Within DFT-r2SCAN, Mg₆O₇Zn [R3̄m] (at 4 GPa) is found to have a unit cell dimension a of 2.954 Å, a c of 50.62 Å, a crystallographic density D_x of 4.210 g/cm^3, a mean nearest-neighbour distance of 2.084 Å, a min. O–1NN distance of 2.071 Å and a longest O bond length in the first coordination shell of 2.120 Å.

Within DFT-PBEsol, Pb3CdSTe3 [R3m] is found to have a θ_D from the mean sound velocity of 172.2 K.

AlAsCaO [P6₃mc] was studied in DFT (LDA), where its ε_∞ (isotropic average) equals 6.723, its direction-averaged n(0) equals 2.593 and its birefringence (n_e − n_o) equals -0.479.

Within r²SCAN+SOC, AlCuPt₂ [P4/mmm] is found to have a DOS near E_F (about ±0.4 eV) of 0.210 states/eV per atom.